PBEsol run on Co3Ni4 (I4/mmm, #139), P = 6 GPa finished: calculated band gap = 0.00 eV